When the etch step (*Si)2(*SiF)Si• + SF4(g) → (*Si)2(*SiF)SiF + SF3(g) (the dangling bond taking F from SF4) on F/Si(100)-(2×1) with F-Si-Si-F dimers (1.18 nm² supercell) is calculated with HSE06-D3(BJ)//r2SCAN+rVV10 with a CCSD(T) cluster correction (remark: this method missed its lab check on barriers; a structure isn't fully relaxed; semilocal DFT tends to lower or remove radicals' barriers), the effective barrier (largest energy rise from an earlier to a later state along the pathway, including desorption) is 0.35 eV.
We ran ωB97M-V//r2SCAN+rVV10 on the reaction O-H* + Mn(iPr-amd)2 → O-Mn(iPr-amd)* + HiPr-amd (first ligand exchange; iPr-amd = N,N'-diisopropylacetamidinato) on α-phase Al2O3(0001) surface after hydroxylation, with an areal density of bridging OH of 15.3 nm⁻² (surface cell area 1.37 nm²) (remark: r2SCAN+rVV10 missed its lab check on barriers) and found that its overall reaction barrier, maximum energy rise from any state to a subsequent state, including product desorption is 1.23 eV.
When the etch step (*O)3Si(OH) + H2O(g) + H2O(g) → (*O)2Si(OH)2 + *OH + H2O(g) (H2O breaking the Si-O back bond, with a second H2O as the proton's relay) on α-cristobalite SiO2(101) with a surface NH2 density of 4.9 nm⁻² (1.63 nm² supercell) is calculated with rev-vdW-DF2//r2SCAN+rVV10 (remark: r2SCAN+rVV10 missed its lab check on barriers; a better way to the gas may need less; a lower path may exist; the surface is metastable, as it has a lower form), the effective barrier (largest energy rise from an earlier to a later state along the pathway, including desorption) is 1.68 eV.